Calculated properties

AlCaN3Si (#4) by r²SCAN => formation energy -1.5 eV/atom
C3HfMo2 (#164) by BEEF-vdW => formation energy -0.3 eV/atom
ordered Sr0.5Ca0.5AuSn (#164) by SevenNet-0 (machine-learned potential) => formation energy -0.7 eV/atom
Cl5In2K3 (#139) by mBEEF => formation energy -1.7 eV/atom
PtRh4 (#87) by HSE => formation energy 0.0 eV/atom
CoP2Y (#119) by GGA-PBEsol => formation energy -1.1 eV/atom
ordered GeS1.25Te0.75 (#156) by DFT-LDA => formation energy -0.2 eV/atom
Hg3PI3 (Pm) by r²SCAN => formation energy -0.4 eV/atom